Calculated properties

1. Ti₂Sn₃S₁₀ in P-3m1, neutral sulfur-on-tin antisite defect (SSn) (site 2 of 2), 45-atom supercell: r2SCAN+D3(BJ) mean outward relaxation of the nearest neighbours around the defect -0.103 Å, largest host-atom relaxation distance 0.106 Å
2. IrRh in Pmmn, (001) surface, 10.8 Å film: r2SCAN+SOC WF 4.46 eV
3. Ti₂RhS₄ in C2/m, (110) slab, 9.7 Å thin film: LDA average DOS within approximately ±0.2 eV of the Fermi level 0.487 states/eV per atom
4. TaPtSe₃Te in Cm, tantalum-site niobium (NbTa), 25% Nb doping: r2SCAN+D3(BJ) average DOS within approximately ±0.4 eV of the Fermi level 0.462 states/eV per atom
5. FrAsH in C2/m: PBEsol (remark: doubtful: the gap is so narrow that the bands may be inverted) electron band mass 0.29 mₑ
6. CrMnIrSi in F-43m: r²SCAN (remark: doubtful) theoretical band gap Eg 0.00 eV
7. Zr₂Ti₂Al₃ in Cmmm: MACE-MPA-0 (machine-learned potential) atomic volume 18.3 Å³/atom
8. Cd₅S₃Te₂ in Imm2: HSE06 ΔEf -0.68 eV atom⁻¹